## ferroelectric LiNbO3 (R3c), -1.5% uniaxial strain along [11-20], other dimensions held
PBE results
calculated lowest direct bandgap: 3.557 eV
measured: unstrained LiNbO3 (R3c): smallest direct gap = 3.9 eV (single crystal, 298 K, direct transition)

## CdHgTe2 (Pmn21)
r2SCAN results
calculated lowest direct bandgap: 0.272 eV